* Nb4VNi4P4 in I4/m: r2SCAN energy of formation -0.9 eV/atom
* LiGeTe2 in P-1: r2SCAN+rVV10 energy of formation -0.5 eV/atom
* Hf2ZrPdCu2Al3 in Amm2: r2SCAN energy of formation -0.6 eV/atom
* Mg3Au13 in P4mm: r2SCAN permittivity at 633 nm (ε1) -14, permittivity at 633 nm (ε2) 5.3
* Na3Yb2(BO3)3 in Amm2: r2SCAN shifted to the HSE06 gap refractive index at 589 nm (along a) 1.72, refractive index at 589 nm (along b) 1.71, refractive index at 589 nm (along c) 1.69
* Zr2CrPt9 in P4/mmm: r2SCAN sizes of spin moments (with spin-orbit coupling, Cr) 3.35 μB, net spin moment (with spin-orbit coupling) 3.32 μB per formula unit
* TlPuGe2Br8 in P-1: r2SCAN+rVV10 nearest neighbours (Ge–Br) 2.46 Å, nearest neighbours (Pu–Br) 2.86 Å, nearest neighbours (Tl–Br) 3.20 Å
* K2SrAcO4 in P2/m: r2SCAN mean Bader charge (K) 0.81 e, mean Bader charge (Sr) 1.57 e, mean Bader charge (Ac) 2.18 e, mean Bader charge (O) -1.34 e